We ran hybrid DFT (HSE06) on the ScBiO3 (1 0 0) surface (Pnma, no. 62) (slab thickness = 11.7 Å) and found that its EA is 2.75 eV.

We ran DFT (r2SCAN) on Nb6RuAu (Pm-3, no. 200) and found that its N(E) within ~0.4 eV of E_F is 0.766 states/eV per atom.

We ran DFT (PBEsol) on a substitutional Ga impurity at the Si site (Ga_Si) (4-fold site) in PuPt2Si2 (Cmme, no. 67) (1-in-12 replacement) (remark: not the ground state) and found that its substitution energy is 0.40 eV.

We ran DFT (r2SCAN) on the LaPd2GaGe (1 0 0) surface (P4/nmm, no. 129) (slab thickness = 6.5 Å) and found that its vacuum work function is 3.74 eV.